First-principles data

Crystal & Space group & System & Method & Remark & Isotropic ¹³⁹La hyperfine coupling a [MHz] & Axial ¹³⁹La hyperfine coupling b (A∥ = a + 2b) [MHz] \\
\hline
hexagonal La2O3 & P-3m1 & Ge on La's site next to N on O's site, charge +3, spin 1/2, on the O site with 4 La at a mean 2.39 Å, about C1 symmetry, nucleus: La with 6 O at 2.29 to 2.76 Å and 1 N at 2.71 Å, 2.71 Å from the atom with the most spin & r2SCAN on HSE06 geometries & the isotropic part lacks core polarization & -3.88 & 4.35 \\